DFT results

PBEsol predicts that O2SrTa in C2/m has a ρ_calc of 9.711 g/cm3, an avg. NN distance r_NN of 2.277 Å, a cell length a of 5.723 Å, a unit-cell edge length b of 3.284 Å, a unit-cell parameter c of 5.787 Å and a lattice parameter β (conventional cell) of 109.1 deg.
r²SCAN predicts that CdPRb in P-6m2 has a ρ_calc of 4.183 g/cm3, an avg. NN distance r_NN of 2.933 Å, a cell length a of 4.409 Å, a unit-cell parameter c of 5.397 Å and a ⟨d⟩ from the Rb site to its 12 NNs of 3.710 Å.
r²SCAN predicts that Rh2CuGe in Fm-3m has a ρ_calc of 10.88 g/cm3, an avg. NN distance r_NN of 2.569 Å, a cell length a of 5.932 Å and a ⟨d⟩ from the Ge site to its 8 NNs of 2.569 Å.
r²SCAN gives MgCdZn3Te5 in R3m a ρ_calc of 5.223 g/cm3, an avg. NN distance r_NN of 2.692 Å, a cell length a of 4.423 Å, a unit-cell parameter c of 54.65 Å and a ⟨d⟩ from the Te site to its 4 NNs of 2.719 Å.
r²SCAN predicts that Ir5Ta in P2/m has a ρ_calc of 21.56 g/cm3, an avg. NN distance r_NN of 2.711 Å and a mean interatomic distance between tantalum and its 12 nearest neighbouring atoms of 2.740 Å.
r²SCAN predicts that Ta4MoW in Cmmm has a ρ_calc of 16.17 g/cm3, an avg. NN distance r_NN of 2.734 Å, a cell length a of 4.697 Å, a unit-cell edge length b of 13.54 Å, a unit-cell parameter c of 3.240 Å and a mean interatomic distance between tantalum and its 8 nearest neighbouring atoms of 2.827 Å.
r²SCAN predicts that AgGeTi6 in P-6m2 has a ρ_calc of 5.907 g/cm3, an avg. NN distance r_NN of 2.806 Å, a cell length a of 5.692 Å, a unit-cell parameter c of 4.686 Å and a ⟨d⟩ from the Ge site to its 12 NNs of 2.838 Å.
r²SCAN predicts that cadmium germanium nitride in R-3m has a ρ_calc of 5.431 g/cm3, an avg. NN distance r_NN of 1.866 Å, a cell length a of 3.649 Å, a unit-cell parameter c of 16.95 Å and a ⟨d⟩ from the Ge site to its 2 NNs of 1.690 Å.
r²SCAN gives GeMo in P4/nmm a ρ_calc of 9.253 g/cm3, an avg. NN distance r_NN of 2.633 Å, a cell length a of 3.270 Å, a unit-cell parameter c of 5.658 Å and a ⟨d⟩ from the Ge site to its 14 NNs of 2.885 Å.
HSE06 predicts that BaPb5Sr2Ta4O18 in P-6 has a ρ_calc of 8.103 g/cm3, an avg. NN distance r_NN of 2.112 Å, a cell length a of 5.941 Å, a unit-cell parameter c of 15.83 Å, a mean interatomic distance between barium and its 6 nearest neighbouring atoms of 2.841 Å and a mean interatomic distance between lead and its 6 nearest neighbouring atoms of 2.623 Å.
r2SCAN+rVV10 gives MnMo2S2Se4 in P3m1 (remark: not the ground state) a ρ_calc of 5.660 g/cm3, an avg. NN distance r_NN of 2.475 Å, a cell length a of 3.304 Å, a unit-cell parameter c of 19.46 Å and a ⟨d⟩ from the Mn site to its 6 NNs of 2.373 Å.
r²SCAN gives Hf2ZrCuN in P4/mmm a ρ_calc of 10.47 g/cm3, an avg. NN distance r_NN of 2.361 Å, a cell length a of 4.349 Å, a unit-cell parameter c of 4.410 Å and a ⟨d⟩ from the Cu site to its 12 NNs of 3.089 Å.
r²SCAN predicts that TiMoAlN in P-6m2 has a ρ_calc of 5.889 g/cm3, an avg. NN distance r_NN of 2.256 Å, a cell length a of 2.979 Å, a unit-cell parameter c of 13.56 Å and a ⟨d⟩ from the Mo site to its 3 NNs of 2.119 Å.
r²SCAN predicts that Ba2CuPtGe6 in Amm2 has a ρ_calc of 7.502 g/cm3, an avg. NN distance r_NN of 2.710 Å, a cell length a of 6.482 Å, a unit-cell edge length b of 6.473 Å, a unit-cell parameter c of 10.22 Å and a ⟨d⟩ from the Pt site to its 5 NNs of 2.537 Å.
r²SCAN gives AlC2Mo4Zn in P-6m2 a ρ_calc of 7.865 g/cm3, an avg. NN distance r_NN of 2.272 Å, a cell length a of 3.021 Å, a unit-cell parameter c of 13.36 Å and a ⟨d⟩ from the Al site to its 12 NNs of 2.895 Å.
r²SCAN predicts that Br5Na2STa in I4mm has a ρ_calc of 3.825 g/cm3, an avg. NN distance r_NN of 2.621 Å, a cell length a of 7.198 Å, a unit-cell parameter c of 11.04 Å and a ⟨d⟩ from the Na site to its 12 NNs of 3.726 Å.
r²SCAN gives RbNa2AgS2 in Pnnm a ρ_calc of 2.975 g/cm3, an avg. NN distance r_NN of 2.643 Å, a cell length a of 7.073 Å, a unit-cell edge length b of 9.847 Å, a unit-cell parameter c of 4.864 Å and a mean interatomic distance between sulfur and its 4 nearest neighbouring atoms of 2.618 Å.
r²SCAN predicts that strontium disilicide in P4/nmm has a ρ_calc of 3.346 g/cm3, an avg. NN distance r_NN of 2.748 Å, a cell length a of 4.564 Å, a unit-cell parameter c of 6.850 Å and a ⟨d⟩ from the Si site to its 4 NNs of 2.540 Å. Experimentally, SrSi2 (phase not stated) has a density of 3.35 g/cm³ (cubic).
PBEsol predicts that Sc3Zr3Ru3Cu2Pt in Imm2 has a ρ_calc of 8.557 g/cm3, an avg. NN distance r_NN of 2.773 Å, a cell length a of 4.560 Å, a unit-cell edge length b of 13.69 Å, a unit-cell parameter c of 6.429 Å and a mean interatomic distance between platinum and its 8 nearest neighbouring atoms of 2.808 Å.
HSE06 predicts that Ba2GeTe4 in P2_1/m has a ρ_calc of 5.250 g/cm3, an avg. NN distance r_NN of 2.840 Å, a cell length a of 7.752 Å, a unit-cell edge length b of 7.695 Å, a unit-cell parameter c of 9.574 Å and a lattice parameter β (conventional cell) of 108.2 deg.
r²SCAN gives FeNaO6Pb2 in R3 a ρ_calc of 7.538 g/cm3, an avg. NN distance r_NN of 1.988 Å, a cell length a of 5.454 Å, a unit-cell parameter c of 15.12 Å and a ⟨d⟩ from the Na site to its 3 NNs of 2.256 Å.
r²SCAN predicts that AlCo2Cu in I4/mmm has a ρ_calc of 7.353 g/cm3, an avg. NN distance r_NN of 2.543 Å, a cell length a of 3.641 Å, a unit-cell parameter c of 7.101 Å and a ⟨d⟩ from the Co site to its 12 NNs of 2.553 Å.
HSE06 gives ordered KRbS0.5Se0.5 in P4mm a ρ_calc of 2.707 g/cm3, an avg. NN distance r_NN of 3.169 Å, a cell length a of 5.109 Å, a unit-cell parameter c of 8.465 Å and a ⟨d⟩ from the Rb site to its 12 NNs of 3.683 Å.
r²SCAN predicts that HgRb4Sb2 in R-3m has a ρ_calc of 3.754 g/cm3, an avg. NN distance r_NN of 3.285 Å, a cell length a of 6.274 Å, a unit-cell parameter c of 30.60 Å and a mean radius of the first coordination shell around the rubidium site of 4.078 Å.